Compound	Space group	System	experiment	Method	Remark	Result
Pd3Al	P4/mbm	Zn_Pd (site 1 of 3), site fraction 1/24	-	r2SCAN meta-GGA	-	average DOS within approximately ±0.4 eV of the Fermi level 0.465 states/eV per atom
Sc3AlO6	C2/m	Ti_Sc (5-fold site), site fraction 1/12	-	optPBE-vdW	-	total spin magnetic moment of the cell 1 μB; maximum atom-resolved spin moment 0.836 μB
alpha-Sn	Fd-3m	Na_Sn, site fraction 1/32	-	r2SCAN meta-GGA	-	a-axis lattice constant 6.570 Å; ⟨d_NN⟩ (dopant site, 4-fold coordination) 3.015 Å; ΔV/V (per-atom volumes) 0.152 %
Zn3In2Se6	R3	S substituting for Se (site 1 of 4), 1 in 18	-	DD-r2SCANH	-	computed maximum bandgap in the neighbourhood of the Fermi energy 2.105 eV; computed HOMO-LUMO energy gap ΔE_HL 2.105 eV
Mg6Si2SO	C2/m	-	-	MACE-MPA-0 (machine-learned potential)	-	bulk elastic modulus 61 GPa
chalcopyrite CuAlSe2	-	Hg_Al, site fraction 1/8	undoped CuAlSe2 (chalcopyrite, I-42d): band gap = 2.7 eV (298 K)	HSE06 hybrid DFT	-	computed maximum bandgap in the neighbourhood of the Fermi energy 1.942 eV; computed HOMO-LUMO energy gap ΔE_HL 0.000 eV
Sr4MnRe3Si4	I-42m	-	-	r2SCAN meta-GGA	not the ground state	volume 24.8 Å³/atom
LiPoO2Br	P21/m	-	-	DFT (PBEsol)	-	computed smallest valence-to-conduction band gap at the same k-point 3.365 eV
Ni8Ge	I4/mmm	Fe_Ni (next to 1 Ge and 11 Ni), site fraction 1/24	-	PBEsol+DMFT	-	long-time d-shell moment in the paramagnet (maximum over sites) 2.440 μB; max. instantaneous d moment 2.693 μB
(100) Mg3S2Se surface	Immm	3.7 Å thick layer	-	HSE06 hybrid DFT	-	average nearest-neighbor distance 2.386 Å; z_max − z_min of the slab's atomic positions 2.820 Å; shortest interatomic contact 2.355 Å
La3NiAl5	P31m	Ge_Al (9-fold site), site fraction 1/15	-	r2SCAN meta-GGA	-	average DOS within approximately ±0.4 eV of the Fermi level 0.587 states/eV per atom
(100) Cs2UO4 surface	I4/mmm	6.6 Å thick layer	-	HSEsol	-	computed smallest valence-to-conduction band gap at the same k-point 2.620 eV